Simulation summary

crystal; case; theory; remark; core-level Ga 2p binding-energy shift (relative to its element's mean in the defect-free film) [eV]
amorphous mixed oxide of indium, gallium and zinc in the atomic proportions 1:3:6; "Ga atom (neighbours O at 1.83, 1.88 and 1.88 Å; H at 1.59 Å; nearest metal Zn at 3.05 Å; 1.59 Å from the defect) at an O vacancy holding one H (charge +1; as H on metal; the missing O was bonded to 2 Ga and 2 Zn; nearest metals Ga at 1.8 Å, Ga at 2.3 Å, Zn at 2.3 Å, Zn at 2.5 Å and Zn at 3.2 Å)"; HSE06 ΔSCF on r²SCAN geometries; "not checked against measurements; a learned potential made the glass; without the cell's charged background, about 0.2 eV higher per unit of positive charge"; -0.03